formula, symmetry, functional, result
rhombohedral Cl6Cs2InLi, No. 166, r2SCAN+rVV10, averaged Cs self-IFC 27 N/m; averaged Li self-IFC 22 N/m; averaged In self-IFC 174 N/m; averaged Cl self-IFC 58 N/m
tetragonal Cr3O4, No. 141, r2SCAN+U, averaged Cr self-IFC 287 N/m; averaged O self-IFC 226 N/m
trigonal Ba3Cu2Mg2P4, No. 164, r²SCAN, averaged Ba self-IFC 72 N/m; averaged Mg self-IFC 97 N/m; averaged Cu self-IFC 53 N/m; averaged P self-IFC 100 N/m
triclinic Lu4O12Zr3, No. 2, r²SCAN, averaged Lu self-IFC 246 N/m; averaged Zr self-IFC 349 N/m; averaged O self-IFC 197 N/m
orthorhombic ClO2SbSr, No. 63, r²SCAN, averaged Sr self-IFC 95 N/m; averaged Sb self-IFC 312 N/m; averaged O self-IFC 179 N/m; averaged Cl self-IFC 39 N/m
monoclinic In2O6Rb3Tl, No. 12, r²SCAN, averaged Rb self-IFC 61 N/m; averaged Tl self-IFC 191 N/m; averaged In self-IFC 215 N/m; averaged O self-IFC 125 N/m
Ca4HoO(BO3)3, Cm, r²SCAN, averaged Ca self-IFC 144 N/m; averaged Ho self-IFC 229 N/m; averaged B self-IFC 627 N/m; averaged O self-IFC 292 N/m
tetragonal Cu2La2O5, No. 84, r²SCAN, averaged La self-IFC 193 N/m; averaged Cu self-IFC 201 N/m; averaged O self-IFC 143 N/m
tetragonal BaP2Pd2, No. 123, r²SCAN, averaged Ba self-IFC 54 N/m; averaged Pd self-IFC 99 N/m; averaged P self-IFC 119 N/m
monoclinic Ag2Mg2O6Te, No. 12, r²SCAN, averaged Ag self-IFC 122 N/m; averaged Mg self-IFC 173 N/m; averaged Te self-IFC 751 N/m; averaged O self-IFC 232 N/m
hexagonal Ca5MnO33Pb9Si9, No. 174, r2SCAN+U, averaged Ca self-IFC 119 N/m; averaged Pb self-IFC 143 N/m; averaged Mn self-IFC 118 N/m; averaged Si self-IFC 721 N/m; averaged O self-IFC 270 N/m
orthorhombic B2Ca3N4, No. 58, r²SCAN, averaged Ca self-IFC 117 N/m; averaged B self-IFC 592 N/m; averaged N self-IFC 362 N/m
FeCoAs, P-62m, r²SCAN, averaged Fe self-IFC 95 N/m; averaged Co self-IFC 169 N/m; averaged As self-IFC 211 N/m
triclinic RbS3, No. 2, r2SCAN+rVV10, averaged Rb self-IFC 29 N/m; averaged S self-IFC 159 N/m
tetragonal Ca5Ga3, No. 140, r²SCAN, averaged Ca self-IFC 48 N/m; averaged Ga self-IFC 57 N/m
BaMgSnSb2, Cmc21, r2SCAN+rVV10, averaged Ba self-IFC 51 N/m; averaged Mg self-IFC 64 N/m; averaged Sn self-IFC 56 N/m; averaged Sb self-IFC 76 N/m